compound	symmetry	system	method	result
hexagonal MoAu2	P6/mmm	-	WC	N(E) within ~0.2 eV of EF 1.185 states/eV per atom; Fermi velocity averaged over the Fermi surface 2.769 10⁵ m/s; maximum local spin moment 0.046 μ_B; electron spin polarization in an energy window around EF 10.64 %
monoclinic MgHg2S3	Cm	ordered Imm2 structure	HSE06	theoretical bandgap energy 1.55 eV
orthorhombic AuC6F5	Cmcm	-	LDA	E_f -0.69 eV/atom
SnCd3SSe3	I4mm	-	MACE-MPA-0 (machine-learned potential)	volume per atom 23.9 Å^3/atom
TiAg5	P4/mmm	-	PBEsol	power reflection coefficient at 589 nm 65.17 %; optical constant n at 589 nm 1.824; k at 589 nm 3.602; optical constant n at 193 nm 0.992; k at 193 nm 1.646
tetragonal ordered LiBr0.5I0.5	P4/mmm	-	r²SCAN	theoretical bandgap energy 5.24 eV
tetragonal SrO2 (strontium peroxide)	I4/mmm	9 GPa	r²SCAN	average electron effective mass 0.57 m_e
trigonal MnSeTe	P3m1	-	PBEsol+DMFT	maximum dynamically screened moment of a d shell in the paramagnetic state 3.271 μ_B; largest instantaneous d-shell magnetic moment 3.485 μ_B
hexagonal LaYNi4Ga2	P-6m2	-	PBEsol	elastic stiffness coefficient c33 111.3 GPa; elastic stiffness coefficient c44 26.22 GPa; isotropic Poisson ratio (VRH) 0.324; polycrystalline longitudinal elastic wave velocity vl 4.419 km s⁻¹; speed of sound (shear waves, polycrystal) 2.256 km s⁻¹; elastic Debye temperature θD 294.1 K
tetragonal EuAg2Si2	I4/mmm	+1.6% biaxial (110) strain at constant perpendicular cell length	PET-OMat-S (machine-learned potential)	strain energy 5.527 meV atom⁻¹; average of the two in-plane principal stresses (tension taken as positive) 2.694 GPa
monoclinic C2H12Ga2N2	P2_1/c	-	rVV10	volume per atom 9.5 Å^3/atom
B19 VPt	-	-	mBEEF	N(E) within ~0.2 eV of EF 0.956 states/eV per atom; Fermi velocity averaged over the Fermi surface 3.266 10⁵ m/s